Computed values

| crystal | space group | method | crystal density [g/cm³] | energy above the lowest-energy combination of other phases [meV atom⁻¹] | energy of cohesion [eV/atom] | density of states at the Fermi energy [per eV per atom] |
|---|---|---|---|---|---|---|
| RuIr2 | Immm | DFT (r2SCAN) | 19.25 | 7 | 6.89 | 0.88 |